First-principles data

According to r2SCAN+D3(BJ), the rubidium lithium selenide RbLiSe in P4/nmm (+2.4% axial strain in the [100] direction) has an average volume per atom of 26 Å^3/atom.